Computed values

r2SCAN+U gives CsMnTiOF5 (Imma) a magnetic moment per atom of 0.00 μB per atom. PBE predicts that LaOs2Ir4B2 (I4/mmm) has a magnetic moment per atom of 0.00 μB per atom.